Simulation summary

Co2HfSi2 (I4/mmm) was studied in PBEsol, where its volume equals 13.0 Å³/atom.
Within PBE, In3AsSb2 (I4/mmm, tetragonal) (-4.5% biaxial strain in the (001) plane) is found to have a volume of 26.4 Å³/atom.